Simulation summary

Calculations on V_O in a-Ga-Zn-O (Ga:Zn = 2:1) (simulation cell of 168 atoms, sample ID 2) with r2SCAN + transition-state theory (remark: a learned potential made the glass; not checked against measurements) yield a log10 of the defect's diffusivity in cm²/s (charge +2, at 100 °C) of -21.3, a log10 of the defect's diffusivity in cm²/s (charge +2, at 200 °C) of -16.6, a log10 of the defect's diffusivity in cm²/s (charge +2, at 300 °C) of -13.6 and a log10 of the defect's diffusivity in cm²/s (charge +2, at 400 °C) of -11.5.
Calculations on an O vacancy in amorphous In-Ga-Zn oxide (In:Ga:Zn = 1:1:2) (162-atom sample no. 5) with HSE06 + transition-state theory with r2SCAN prefactors (remark: a learned potential made the glass; not checked against measurements) yield a log10 of the defect's diffusivity in cm²/s (charge +2, at 100 °C) of -18.4, a log10 of the defect's diffusivity in cm²/s (charge +2, at 200 °C) of -14.9, a log10 of the defect's diffusivity in cm²/s (charge +2, at 300 °C) of -12.6 and a log10 of the defect's diffusivity in cm²/s (charge +2, at 400 °C) of -11.0.
With HSE06 + transition-state theory with r2SCAN prefactors, we obtain for V_O in a-In-Ga-O (In:Ga = 1:2) (simulation cell of 180 atoms, sample ID 7) (remark: a learned potential made the glass; not checked against measurements) a log10 of the defect's diffusivity in cm²/s (charge +2, at 100 °C) of -27.5, a log10 of the defect's diffusivity in cm²/s (charge +2, at 200 °C) of -21.9, a log10 of the defect's diffusivity in cm²/s (charge +2, at 300 °C) of -18.3 and a log10 of the defect's diffusivity in cm²/s (charge +2, at 400 °C) of -15.7.
With DD-PBE0 + transition-state theory with r2SCAN prefactors, we obtain for oxygen vacancy in low-density amorphous InGaZnO$_{4}$ (4.75 g/cm³) (simulation cell of 168 atoms, sample ID 4) (remark: a learned potential made the glass; not checked against measurements; corrected for the glass's own relaxation) a log10 of the defect's diffusivity in cm²/s (charge +2, at 100 °C) of -22.2, a log10 of the defect's diffusivity in cm²/s (charge +2, at 200 °C) of -17.7, a log10 of the defect's diffusivity in cm²/s (charge +2, at 300 °C) of -14.8 and a log10 of the defect's diffusivity in cm²/s (charge +2, at 400 °C) of -12.8.
With HISS + transition-state theory with r2SCAN prefactors, we obtain for an O vacancy in amorphous In-Ga oxide (In:Ga = 3:1) (180-atom sample no. 3) (remark: a learned potential made the glass; not checked against measurements) a log10 of the defect's diffusivity in cm²/s (at 200 °C, Fermi level at the conduction band minimum, with trapping at charge 0) of -15.7 and a log10 of the defect's diffusivity in cm²/s (at 300 °C, Fermi level at the conduction band minimum, with trapping at charge 0) of -13.1.
Calculations on V_O in a-In-Ga-O (In:Ga = 1:5) (simulation cell of 180 atoms, sample ID 2) with HISS + transition-state theory with r2SCAN prefactors (remark: a learned potential made the glass; not checked against measurements) yield a log10 of the defect's diffusivity in cm²/s (at 100 °C, Fermi level at the conduction band minimum, with trapping at charge 0) of -31.0, a log10 of the defect's diffusivity in cm²/s (at 200 °C, Fermi level at the conduction band minimum, with trapping at charge 0) of -24.9, a log10 of the defect's diffusivity in cm²/s (at 300 °C, Fermi level at the conduction band minimum, with trapping at charge 0) of -20.9 and a log10 of the defect's diffusivity in cm²/s (at 400 °C, Fermi level at the conduction band minimum, with trapping at charge 0) of -18.1.
Calculations on V_O in a-Ga-Zn-O (Ga:Zn = 1:5) (simulation cell of 150 atoms, sample ID 3) with HISS + transition-state theory with r2SCAN prefactors (remark: a learned potential made the glass; not checked against measurements) yield a log10 of the defect's diffusivity in cm²/s (at 100 °C, Fermi level at the conduction band minimum, with trapping at charge 0) of -43.1, a log10 of the defect's diffusivity in cm²/s (at 200 °C, Fermi level at the conduction band minimum, with trapping at charge 0) of -34.3, a log10 of the defect's diffusivity in cm²/s (at 300 °C, Fermi level at the conduction band minimum, with trapping at charge 0) of -28.6 and a log10 of the defect's diffusivity in cm²/s (at 400 °C, Fermi level at the conduction band minimum, with trapping at charge 0) of -24.6.
Calculations on V_O in a-Ga-Zn-O (Ga:Zn = 1:2) (sample average) with HSE06 + transition-state theory with r2SCAN prefactors (remark: a learned potential made the glass; not checked against measurements) yield a log10 of the defect's diffusivity in cm²/s (at 100 °C, Fermi level at the conduction band minimum, with trapping at charge 0) of -25.5, a log10 of the defect's diffusivity in cm²/s (at 200 °C, Fermi level at the conduction band minimum, with trapping at charge 0) of -20.2, a log10 of the defect's diffusivity in cm²/s (at 300 °C, Fermi level at the conduction band minimum, with trapping at charge 0) of -16.7 and a log10 of the defect's diffusivity in cm²/s (at 400 °C, Fermi level at the conduction band minimum, with trapping at charge 0) of -14.3.
Calculations on an O vacancy in amorphous In-Ga-Zn oxide (In:Ga:Zn = 2:1:1) (171-atom sample no. 6) with HSE06 (relaxed in HSE06) + transition-state theory with r2SCAN prefactors (remark: a learned potential made the glass; not checked against measurements) yield a log10 of the defect's diffusivity in cm²/s (charge +2, at 100 °C) of -17.4, a log10 of the defect's diffusivity in cm²/s (charge +2, at 200 °C) of -14.3, a log10 of the defect's diffusivity in cm²/s (charge +2, at 300 °C) of -12.2 and a log10 of the defect's diffusivity in cm²/s (charge +2, at 400 °C) of -10.8.
Calculations on hydrogen interstitial (H_i) in amorphous Ga-Zn oxide with Ga:Zn = 1:1 (simulation cell of 162 atoms, sample ID 7) with HSE06 (relaxed in HSE06) + transition-state theory with r2SCAN prefactors (remark: a learned potential made the glass; the activation energy is too high, to judge by measurements) yield a log10 of the defect's diffusivity in cm²/s (at 100 °C, Fermi level at the conduction band minimum, with trapping at charge -1) of -18.9, a log10 of the defect's diffusivity in cm²/s (at 200 °C, Fermi level at the conduction band minimum, with trapping at charge -1) of -15.2, a log10 of the defect's diffusivity in cm²/s (at 300 °C, Fermi level at the conduction band minimum, with trapping at charge -1) of -12.8 and a log10 of the defect's diffusivity in cm²/s (at 400 °C, Fermi level at the conduction band minimum, with trapping at charge -1) of -11.1.
With HISS + transition-state theory with r2SCAN prefactors, we obtain for hydrogen interstitial defect in amorphous In-Ga-Zn oxide of metal composition In:Ga:Zn = 1:2:1 (simulation cell of 171 atoms, sample ID 1) (remark: a learned potential made the glass; the activation energy is too high, to judge by measurements) a log10 of the defect's diffusivity in cm²/s (charge +1, at 100 °C) of -19.4, a log10 of the defect's diffusivity in cm²/s (charge +1, at 200 °C) of -15.7, a log10 of the defect's diffusivity in cm²/s (charge +1, at 300 °C) of -13.3 and a log10 of the defect's diffusivity in cm²/s (charge +1, at 400 °C) of -11.6.
Calculations on hydrogen interstitial (H_i) in amorphous Ga-Zn oxide with Ga:Zn = 5:1 (simulation cell of 174 atoms, sample ID 7) with HSE06 (relaxed in HSE06) + transition-state theory with r2SCAN prefactors (remark: a learned potential made the glass; the activation energy is too high, to judge by measurements) yield a log10 of the defect's diffusivity in cm²/s (charge +1, at 100 °C) of -16.9, a log10 of the defect's diffusivity in cm²/s (charge +1, at 200 °C) of -13.6, a log10 of the defect's diffusivity in cm²/s (charge +1, at 300 °C) of -11.5 and a log10 of the defect's diffusivity in cm²/s (charge +1, at 400 °C) of -10.0.